Simulation summary

| Crystal | Symmetry | Case | Functional | Result |
|---|---|---|---|---|
| L12 TiPd3 | - | Na substitutional on Ti, 1 in 8 | DFT (r2SCAN) | cell length a 3.902 angstrom; average distance from the impurity site to the 12 nearest atoms 2.821 angstrom; atomic volume change ΔΩ/Ω_0 0.684 % |
| Ta2GaC | R3m, No. 160 | - | DFT (r2SCAN) | cell length a 3.090 angstrom; c 20.57 angstrom |
| NbW6 | C2/m, No. 12 | - | DFT (r2SCAN) | cell length a 7.813 angstrom; b 4.505 angstrom; c 6.950 angstrom; ρ_calc 17.51 g/cm³; average nearest-neighbor distance ⟨d_NN⟩ 2.740 angstrom; mean nearest-neighbour (NN) distance of tungsten for a coordination number of 8 2.759 angstrom |
| Zr2ZnSi | C2, No. 5 | Hf substitutional on Zr (next to 3 Si and 4 Zn), 1 in 14 | DFT (r2SCAN) | cell length a 3.837 angstrom; b 10.13 angstrom; c 3.774 angstrom; average distance from the impurity site to the 7 nearest atoms 2.831 angstrom; atomic volume change ΔΩ/Ω_0 -0.309 % |